Rh/1T-SnS<sub>2</sub> monolayer (single adatom) was studied in r2SCAN+rVV10, where its minimum adatom–S distance at the TS of the lowest-barrier hop equals 2.29 Å, its z<sub>TS</sub> − z<sub>top</sub>(clean) for the lowest-barrier hop equals 1.03 Å, its Bader charge at the transition state for the most favourable hop equals 0.33 e and its size of the adatom's Hirshfeld spin moment at the activated state of the easiest hop equals 0.97 Bohr magnetons.